Simulation summary

With r2SCAN, we obtain for a Zn atom (neighbours O at 1.96, 2.03 and 2.08 Å; H at 1.68 Å; nearest metal Zn at 2.81 Å; 1.68 Å from the defect) at an O vacancy holding two H (charge +2; as one H on metal and a hydroxyl; the missing O was bonded to 4 Zn; nearest metals Zn at 2.1 Å, Zn at 2.2 Å, Zn at 2.3 Å, Zn at 2.8 Å and Zn at 3.7 Å) in amorphous Ga-Zn oxide (Ga:Zn = 1:5) (remark: not checked against measurements; a learned potential made the glass; without the cell's charged background, about 0.2 eV higher per unit of positive charge; with the core hole its sign may differ) a Zn 1s BE shift (initial state only) vs. mean Zn BE of the defect-free film of 0.95 eV and a defect-induced initial-state shift in the Zn 1s binding energy of the same atom of -0.16 eV.